Simulation summary

Formula	Symmetry	Case	Functional	Remark	Result
Bi₂CaHfO₆	P-6m2	-	r²SCAN	doubtful: two programs disagree under PBEsol	mh* (harmonic average over directions) 1.780 m0
C12F8N4S2	C2/m	-	r2SCAN+D3(BJ)	-	mh* (harmonic average over directions) 1.455 m0
Ga₂Se₂Te	P1	-	AM05	-	mh* (harmonic average over directions) 0.333 m0
Mg₃S₂Se₄Zn₃	P3m1	-	GGA-PBEsol	-	mh* (harmonic average over directions) 0.394 m0; Hill-averaged shear modulus GH 20.90 GPa; Hill-averaged Young's modulus 56.12 GPa; elastic tensor component C11 90.58 GPa; elastic tensor component C12 47.55 GPa
hydrogen chloride	Pnma	at a pressure of 1.5 GPa	rev-vdW-DF2	-	mh* (harmonic average over directions) 1.239 m0
lithium trisilicate	Pbcm	uniaxial strain ε = +1.6% along [100]	r2SCAN+rVV10	doubtful	mh* (harmonic average over directions) 4.387 m0
C₈H₁₂O₄	P-1	at a pressure of 2 GPa	TASK	doubtful	mh* (harmonic average over directions) 2.243 m0
Al2GeSe	I-42d	-0.8% biaxial strain in the (001) plane	r2SCAN+D3(BJ)	-	mh* (harmonic average over directions) 0.498 m0; elastic strain energy 1.000 meV atom⁻¹; avg. in-plane stress (+ = tension) -0.834 GPa
Li2BrI	P4/mmm	-	LDA	doubtful	mh* (harmonic average over directions) 0.767 m0
C₂O₆SrZn	R-3	-	PBEsol+D3	-	mh* (harmonic average over directions) 2.518 m0
Hg₂P₄SiSn	I-4	-	WC	-	mh* (harmonic average over directions) 0.114 m0
ordered GeSe₀.₅Te₀.₅	Pmn2₁	biaxial ε∥ = -1.2%, (010) plane	r2SCAN+rVV10	doubtful: the gap is so narrow that the bands may be inverted	mh* (harmonic average over directions) 0.160 m0
Li2HAsS4	P1	on the lattice of Li2HPS4	LDA	-	mh* (harmonic average over directions) 1.458 m0
Pb₇S₅SeTe	R3m	-	GGA-PBEsol	doubtful: the gap is so narrow that the bands may be inverted	mh* (harmonic average over directions) 0.105 m0
Ag₂GaSbSe₄	Aem2	-	MVS	-	mh* (harmonic average over directions) 0.849 m0
t-zirconia	-	-	vdW-DF	doubtful	mh* (harmonic average over directions) 1.329 m0